Task: estimate the DFT (PBE) result for HfO₆Pb₂Sn (I4/m).
Answer: computed minimum direct energy gap 2.446 eV

Q: What does vdW-DF-cx give for fergusonite LuO₄Ta (C2/c)?
A: The computed energy gap is 3.9 eV.

Q: What does LDA (VWN) give for La₂MgO₄ (I4/mmm) ((001)-plane biaxial strain: -0.8%)?
A: The me* is 0.56 m₀.

Q: What does PET-OMat-S (machine-learned potential) give for GaMgN₄ScSn (Pm)?
A: The wavenumber of the lowest-lying optical phonon at the Brillouin zone centre (negative if imaginary) is 100.7 cm⁻¹.

Task: estimate the PET-OMat-S (machine-learned potential) result for Ru₃W (Pmmm).
Answer: volume 14 Å3/atom

Task: estimate the r2SCAN meta-GGA result for Cu₃Sn (P6₃/mmc) (uniaxial strain ∥ [1-100]: -1.5%).
Answer: cell parameter a 5.487 Å, mass density 9.159 g/cm³, average nearest-neighbour interatomic distance 2.602 Å, d_min(Sn–first shell) 2.713 Å, longest Sn–neighbour distance in the first coordination sphere 2.795 Å and ⟨ε⊥⟩ 0.601 %
Experimentally, unstrained Cu3Sn (phase not stated) has a density of 8.9 g/cm³ (298 K).

Q: What does DFT (PBEsol) give for MnP-type GePd ((010)-plane biaxial strain: +2%)?
A: The longest Pd–neighbour distance in the first coordination sphere is 3.009 Å and the strain component in the direction normal to (010) is -3.467 %.

Q: What does PET-OMat-S (machine-learned potential) give for GeMgN₂ (P3m1) (uniaxial strain ∥ [0001]: -1.6%)?
A: The strain-induced change in total energy is 2.621 meV/atom and the σ_uniaxial (tensile > 0) is -4.136 GPa.